Calculated properties

Compound & Space group & System & Functional & Result \\
\hline
hexagonal ScMgTl & P6₃/mmc & (213̄0) slab & DFT-r2SCAN & surface energy 1.06 J/m2 \\
tetragonal SrLu₂BeO₅ & I4/mcm & - & DFT-r2SCAN & density 8.64 g/cm³; energy above competing phases 26 meV/atom; cohesive energy 6.62 eV/atom \\
orthorhombic LiCaF₃ & Pnma & - & r2SCAN+rVV10 & computed band gap 9.11 eV \\
tetragonal KSn₂I₅ & I4/mcm & - & r2SCAN+rVV10 & volume 37.7 Å³/atom \\
Cs4BiCl & I41/amd & - & r2SCAN+rVV10 & formation energy -1.05 eV/atom \\
TlYBeBr7 & P-3 & - & r2SCAN+rVV10 & density 4.74 g/cm³; energy above competing phases 51 meV/atom; cohesive energy 3.46 eV/atom \\
tetragonal Fe₂RhPd & P4/mmm & - & DFT-r2SCAN & largest atomic moment 3.38 μB; magnetisation 1.69 T; size of the spin polarisation at Fermi level 72 %; lead of parallel spins over the best other order 21 meV per magnetic atom \\
orthorhombic VOCl₂ (vanadium oxide dichloride) & Imm2 & - & r2SCAN+U+rVV10 & volume 18.6 Å³/atom \\
hexagonal CrTa₃O₆ & P6₃22 & - & DFT-PBE & formation energy -2.19 eV/atom \\
RbZnSb & P63/mmc & - & r2SCAN+rVV10 & shear modulus 21 GPa; Young's modulus 51 GPa \\
monoclinic ScP₃O₉ (scandium metaphosphate) & Cc & - & r2SCAN0 & formation energy -2.77 eV/atom \\
rhombohedral Li₃Sn & R3̄m & - & DFT-r2SCAN & volume 17.9 Å³/atom \\